Simulation summary

Q: What does r²SCAN give for missing O atom near the interface of amorphous SiO₂ with amorphous InGaZnO₄ (d_int = 0.3 Å (in a-SiO₂, from interface #1)) (remark: one site in one model; shallow levels aren't counted; a nearby site is lower; a lower state of another sort isn't counted)?
A: The Fermi-level-independent charge state in the band gap of amorphous InGaZnO₄ is 2 e.

Q: What does r²SCAN give for an O vacancy with added H near the interface of amorphous Al2O3 on amorphous InGaZnO4 (1.4 Å into the amorphous Al2O3 from interface 2) (remark: one site in one model; shallow levels aren't counted; the passivant doesn't stay bonded at the defect; includes a wider rearrangement of the stack; its depth differs with its charge)?
A: The Fermi-level-independent charge state in the band gap of amorphous InGaZnO₄ is 3 e.

Task: estimate the r²SCAN result for V_O with 2 added H near the a-HfO₂/a-InGaZnO₄ interface (d_int = 0.8 Å (in a-InGaZnO₄, from interface #1)) (remark: one site in one model; shallow levels aren't counted; the passivant doesn't stay bonded at the defect; includes a wider rearrangement of the stack).
Answer: Fermi-level-independent charge state in the band gap of amorphous InGaZnO₄ 4 e